DFT results

We ran r2SCAN on CrFeRuGe in F-43m and found that its energy of formation is 0.0 eV per atom.
We ran r2SCAN on NiPd4Al5 in P4/mmm and found that its energy of formation is -0.8 eV per atom.